Simulation summary

We ran r2SCAN on KNa2NiO2 (I4/mmm) and found that its E_f is -1.22 eV per atom.

We ran r²SCAN+rVV10 on Rb3Cr5O10 (Cm) and found that its E_f is -2.28 eV per atom.

When magnesium indium telluride (MgIn2Te4) (R-3m) is calculated with r²SCAN+rVV10, the E_f is -0.60 eV per atom.

We ran r2SCAN on Zr5Ga4 (P6_3/mcm) and found that its E_f is -0.61 eV per atom.

We ran r2SCAN on GdMgCo4 (F-43m) and found that its E_f is -0.06 eV per atom.

When Ba5Sb4 (Cmce) is calculated with r²SCAN+rVV10, the E_f is -1.32 eV per atom.

We ran r2SCAN on Li3Mn2Nb3O12 (R3) and found that its E_f is -2.57 eV per atom.

When TiOsGe (Ima2) is calculated with r2SCAN, the E_f is -0.58 eV per atom.

When ScNb3S6 (P6_322) is calculated with r2SCAN, the E_f is -1.61 eV per atom.

We ran r²SCAN+rVV10 on CaLaCuSe2S (Cmcm) and found that its E_f is -1.86 eV per atom.

When Cu2NiO3 (Cccm) is calculated with r2SCAN, the E_f is -0.88 eV per atom.

When AgMn2Se3 (Cc) is calculated with r²SCAN+rVV10, the E_f is -0.58 eV per atom.

We ran PBE on Pt2TaAl (P6_3/mmc) and found that its E_f is -0.77 eV per atom.

When NaNi2O4 (I4_1/amd) is calculated with r2SCAN, the E_f is -1.16 eV per atom.

We ran r2SCAN on CuNi4O8 (R-3m) and found that its E_f is -0.93 eV per atom.

We ran PBE on CaCuIn2 (Cmcm) and found that its E_f is -0.33 eV per atom.

When titanium(III) oxyfluoride (TiOF) (P2_1/c) is calculated with r²SCAN+U, the E_f is -3.39 eV per atom.

When CsKTa2Si4O14 (Amm2) is calculated with r2SCAN, the E_f is -2.98 eV per atom.

When PbAu2O2 (C2/c) is calculated with r²SCAN+rVV10, the E_f is -0.55 eV per atom.

We ran r²SCAN+U on Rb4TiRuO6 (Amm2) and found that its E_f is -2.00 eV per atom.

When Gd2NCl3 (Ibam) is calculated with PBE, the E_f is -2.13 eV per atom.

When CsLa2F7 (C2/c) is calculated with PBE, the E_f is -3.82 eV per atom.

We ran r2SCAN on dicopper chloride trihydroxide (Cu2(OH)3Cl) (C2/m) and found that its E_f is -0.91 eV per atom. In experiments on Cu4Cl2(OH)6 (atacamite, Pnma), the formation enthalpy is -396.2 kcal/mol.

When zirconium sulfocarbide MAX phase (P6_3/mmc) is calculated with r2SCAN, the E_f is -1.55 eV per atom.